Computed values

crystal & symmetry & functional & electron effective mass [m_e] & measured \\
\hline
In$_{3}$SnBr$_{5}$ & P2$_{1}$2$_{1}$2$_{1}$ & r2SCAN+rVV10 & 0.72 & - \\
KAtBr$_{4}$ & I4/mcm & r2SCAN+rVV10 & 0.64 & - \\
Li$_{2}$Fe(PO$_{4}$)$_{2}$ & P-1 & r2SCAN+U & 12.00 & - \\
Na$_{2}$Li$_{2}$NiTeO$_{6}$ & C2 & r2SCAN+U & 0.54 & - \\
KCaTmBr$_{6}$ & P-31c & r2SCAN+rVV10 & 3.00 & - \\
CoAu$_{2}$(CN)$_{8}$·8H$_{2}$O & P-1 & r2SCAN+rVV10 & 27.00 & - \\
Rb$_{4}$Mg$_{3}$SnCl$_{12}$ & Im-3m & r2SCAN+rVV10 & 1.70 & - \\
TaON (tantalum oxynitride) & C2/m & DFT-r2SCAN & 1.20 & - \\
In$_{2}$(BF$_{4}$)F & Cm & r2SCAN+rVV10 & 0.15 & - \\
RuC$_{4}$O$_{4}$I$_{2}$ & C2/c & r2SCAN+rVV10 & 3.10 & - \\
LiBaTmTe$_{3}$ & Cmcm & r2SCAN+rVV10 & 0.42 & - \\
Cs$_{2}$GeBr$_{5}$F & I4mm & r2SCAN+rVV10 & 0.48 & - \\
PbGe$_{2}$O$_{6}$ & P-31m & DFT-r2SCAN & 0.16 & - \\
TlAg$_{3}$ZrTe$_{4}$ & P-43m & r2SCAN+rVV10 & 0.89 & - \\
CsMgAsO$_{4}$ & R-3 & DFT-r2SCAN & 0.46 & - \\
SrCr$_{2}$SnO$_{6}$ & R3 & r2SCAN+U & 0.70 & - \\
As2S3 & C2/m & r2SCAN+rVV10 & 0.45 & - \\
HgAs$_{2}$ & P-3m1 & r2SCAN+rVV10 & 0.20 & - \\
CoMnSeO$_{6}$ & C2/c & r2SCAN+U & 0.97 & - \\
La$_{3}$Ga$_{2}$AlO$_{9}$ & P-3m1 & DFT-r2SCAN & 0.63 & - \\
cubic diamond (carbon) & - & DFT-r2SCAN & 0.39 & electron mass = 0.386 m_e (diamond, single crystal, conductivity, time-resolved cyclotron resonance) \\
Ag$_{2}$ZrTeO$_{6}$ & R-3 & DFT-r2SCAN & 0.36 & - \\
Ca2P2S6 & R-3 & r2SCAN+rVV10 & 0.93 & - \\
Rb$_{2}$Zn(CO$_{3}$)$_{2}$ & C2/m & DFT-r2SCAN & 0.90 & - \\